First-principles data

Compound & Symmetry & Theory & Remark & Mixing energy relative to Fr2LuAgBr6 and Fr2LuAgI6 in the Fm-3m structure [meV per atom] \\
\hline
Fr2LuAgI2Br4 & I4/mmm & B3PW91 & doubtful: it includes the strain energy of another functional's geometry & 3.732 \\